DFT results

formula & symmetry & system & method & density of states within about 0.4 eV of the Fermi energy [states/eV per atom] \\
\hline
ScAgGa & P$\bar{6}$m2 & neutral Ag antisite on the Ga site, calculated in a cell of 36 atoms & r²SCAN-L & 0.625 \\
TaTi$_3$C$_4$ & Pm$\bar{3}$m & substitutional Ge on the C site (next to 2 Ta and 4 Ti), 1 of 16 replaced & DFT-PBEsol & 0.282 \\